First-principles data

Calculations on hexagonal TaU2 (P6/mmm) with GGA-PBEsol yield an elastic Debye temperature of 320.0 K. With r²SCAN, we obtain for Sr4CuAuSb2 (P4/mmm) an elastic Debye temperature of 213.3 K. With HSE, we obtain for tetragonal ordered Ge0.2Si0.8 (I4_1/amd) an elastic Debye temperature of 567.1 K. Calculations on rhombohedral AgLi2AsI6 (R-3) with GGA-PBEsol yield an elastic Debye temperature of 151.2 K. With GGA-PBEsol, we obtain for PbRuO3 (P21/m) an elastic Debye temperature of 289.4 K. Calculations on CuMgAlSe3 (Cm) with SG4 yield an elastic Debye temperature of 254.0 K. Calculations on monoclinic AlTa5 (C2/m) with HSE yield an elastic Debye temperature of 284.9 K. With GGA-PBEsol, we obtain for orthorhombic disodium disulfide (NaS) (Cmce) an elastic Debye temperature of 246.2 K. With r²SCAN, we obtain for orthorhombic PbZnCu2S2Se2 (Fmm2) an elastic Debye temperature of 235.1 K. Calculations on orthorhombic PdZr2Si2 (Immm) with SevenNet-0 (machine-learned potential) yield an elastic Debye temperature of 378.6 K. Calculations on rhombohedral silver monochloride (AgCl) (R3m) with GGA-PBEsol yield an elastic Debye temperature of 80.13 K. Experiment gives AgCl (Fm-3m) a Debye temperature of 183 K (298 K, calorimetric, fitted to room-temperature data). Calculations on L10 VIr (P4/mmm) with DFT-LDA yield an elastic Debye temperature of 428.6 K.